Computed values

r²SCAN predicts that an O atom (neighbours Zn at 2.02 Å (which has 3 O), Zn at 2.03 Å (4 O), In at 2.16 Å (6 O), In at 2.17 Å (6 O); 2.52 Å from the defect) at an O vacancy (charge 0; the missing O was bonded to 1 Ga and 2 Zn; nearest metals Ga at 1.5 Å, Zn at 1.5 Å, Zn at 2.2 Å, Ga at 3.2 Å and Ga at 3.6 Å) in amorphous InGaZnO4 (remark: not checked against measurements; a learned potential made the glass; with the core hole its sign may differ) has an O 1s BE shift (initial state only) vs. mean O BE of the defect-free film of -0.11 eV and a change in the atom's initial-state O 1s binding energy on introducing the defect of 0.41 eV.